Formula  Functional  Remark  log10(kf/s⁻¹) at 200 °C  log10(kf/s⁻¹) at 300 °C  log10(kf/s⁻¹) at 400 °C  log10 of the reverse reaction rate per site in s⁻¹ at unit coverages and 300 °C  log10 of the probability of reaction per surface impingement from the gas at 300 °C
the reaction BH2Br* → BH2* + Br* on Mo(110)  harmonic transition-state theory on optB88-vdW//rev-vdW-DF2  the same calculation in rev-vdW-DF2 missed its lab check on barriers; the saddle is mainly another motion than the bond's breaking  12.0  12.1  12.1  2.4  0.0